Pd2InO4 [#88], neutral interstitial H (H_i), pure-element reservoirs, 28-atom supercell; mBEEF (remark: doubtful: it includes the strain energy of another functional's geometry); E_f: -0.54 eV
ditin trioxide, substitutional Bi impurity at the Sn site (Bi_Sn) (6-fold site) in a sheet, 1 of 12 replaced; MS-PBEl (remark: doubtful); ionization energy: 5.58 eV
CoPt3Ni2 [Cmmm], (010) surface, 11.4 Å film; PET-OMat-S (machine-learned potential); surface energy per unit area: 2.18 J/m^2
Ga4TeSe3 [#186], substitutional Ge impurity at the Ga site (Ge_Ga) (site 1 of 4), doped with 4.17% germanium; HSE06+D3(BJ) (remark: doubtful: the k-mesh, or the interpolation on it, may be too coarse); calculated largest energy gap near the Fermi level: 0.592 eV; calculated energy of the lowest unoccupied state relative to the highest occupied state: 0.022 eV; total spin magnetic moment of the cell: 1 μ_B; largest single-site spin moment (m_max): 0.143 μ_B
V6IrNi [Pm-3], Co substituting for Ir, 1 in 4; GGA-PBEsol; D(E) averaged from about 0.4 eV below to about 0.4 eV above EF: 1.061 states/eV per atom
(001) Cu2Al surface [#141], t_film = 16.7 Å; HSE; D(E) averaged from about 0.2 eV below to about 0.2 eV above EF: 0.218 states/eV per atom
(110) Ca3Mg4Sc surface [#123], t_film = 5.3 Å; r²SCAN; work function φ: 3.09 eV
Ga3Al2As4Sb [Cm], (010) surface, 8.2 Å film; HSE; ionization energy: 5.43 eV